HfZrVS6 (R3), two-dimensional crystal, 2 monolayers
functional: rMS-RPBEl
work function φ: 6.02 eV

Pd3AuSb8 (0001) (R-3), thickness t = 7.5 Å
functional: mBEEF
work function φ: 4.88 eV

MnAgZn (P4/nmm), (110) surface, 3.9 Å film
functional: DFT (r2SCAN)
work function φ: 4.48 eV

La3Au4Sn2 (010) (C2/m), thickness t = 9.4 Å
functional: DFT (r2SCAN)
work function φ: 3.54 eV

Ca3WN3 (0001) (P63/m), thickness t = 10.0 Å
functional: DFT (r2SCAN)
remark: doubtful
work function φ: 2.92 eV

Ti2MoGe2 (101) (P4/mbm), thickness t = 12.3 Å
functional: DFT (LDA)
work function φ: 3.96 eV

PtCu3 (I4/mmm), (100) surface, 3.7 Å film
functional: r2SCAN+D3(BJ)+SOC
work function φ: 4.92 eV

Cr2PdTe6 (P-31m), sheet, 1 layer
functional: r2SCAN+rVV10
work function φ: 5.30 eV

YFeIrSi2 (100) (I-4m2), thickness t = 8.0 Å
functional: hybrid DFT (HSE06)
remark: doubtful
work function φ: 4.24 eV

Zr8Au (I4/mmm), (100) surface, 4.8 Å film
functional: DFT (PBEsol)
work function φ: 3.49 eV

Y5Ag (110) (P4/mmm), thickness t = 7.5 Å
functional: DFT (PBEsol)
work function φ: 3.00 eV

TaAu4 (I4/mmm), (110) surface, 8.2 Å film
functional: r2SCAN+D3(BJ)
work function φ: 4.77 eV

Cu2Al, (001) film, about 11 Å thick
functional: hybrid DFT (HSE06)
remark: doubtful
work function φ: 4.41 eV

AuAg4, (110)-oriented slab, ~9 Å thick ({210} of the parent cubic lattice)
functional: hybrid DFT (HSE06)
work function φ: 4.09 eV

TiNb, (110)-oriented slab, roughly 10 Å in thickness, outermost Nb sites occupied by Ta
functional: HSE12s
work function φ: 5.09 eV

Zr2VTe6, neutral vacant Te site (next to 3 Zr) in a sheet, 27-atom simulation cell
functional: DFT (PBEsol)
remark: doubtful
work function φ: 4.72 eV

ScSbTe (010) (Pnma), thickness t = 4.0 Å
functional: DFT (PBEsol)
work function φ: 4.56 eV

Ta3Nb5 (110) (P4/mmm), thickness t = 11.6 Å
functional: r2SCAN+D3(BJ)-ATM
work function φ: 4.65 eV

Sc2GeTe (11-20) (R3m), thickness t = 9.9 Å
functional: DFT (PBEsol)
work function φ: 3.99 eV

Au4Al (110) (I4/m), thickness t = 10.2 Å
functional: DFT (PBEsol)
work function φ: 5.20 eV

Ba5Ca (10-10) (P-62m), thickness t = 19.1 Å
functional: DFT (PBEsol)
remark: doubtful: the cells may differ in a second way, such as a distortion that only some of them made, so their differences needn't come from the stated change
work function φ: 2.39 eV

ScZrRuIn (110) (P4mm), thickness t = 4.5 Å
functional: DFT (LDA)
work function φ: 4.12 eV

V4Ru3Co (110) (P4/mmm), thickness t = 8.4 Å
functional: DFT (r2SCAN)
remark: doubtful
work function φ: 4.57 eV

V2Te3, two-dimensional crystal
functional: BEEF-vdW
work function φ: 4.83 eV

Au3Sn2Sb, (110) film, about 13 Å thick (on the ordered crystal's own axes), with In for the outermost Sn
functional: HISS
work function φ: 4.26 eV

V2MoRu3 (P4/mmm), (101) surface, 11.1 Å film
functional: SOGGA
work function φ: 3.94 eV

Y3Ru2Au (110) (P4/mmm), thickness t = 9.6 Å
functional: DFT (LDA)
work function φ: 3.33 eV

TaTe2Br2 (010) (C2/m), thickness t = 12.5 Å
functional: HISS
work function φ: 6.13 eV

Cu3SbTe4 (Pmn21), (010) surface, 14.6 Å film
functional: hybrid DFT (HSE06)
work function φ: 5.33 eV

Au3Ag4 (Immm), (010) surface, 10.2 Å film
functional: HSE12s
work function φ: 4.37 eV

NpSb (001) (Fm-3m), thickness t = 15.3 Å
functional: DFT (PBEsol)
work function φ: 4.04 eV

ScAu5 (10-10) (P-62m), thickness t = 13.0 Å
functional: SG4
work function φ: 4.65 eV